formula & symmetry & method & result \\
\hline
TiOHCl & Pmm2, #25 & DFT-HSE06 & largest on-site spin moment 1.644 μB \\
Sn8Se3S5 & Cm & DFT-r2SCAN & hole eff. mass (directional harmonic avg.) 0.304 m0 \\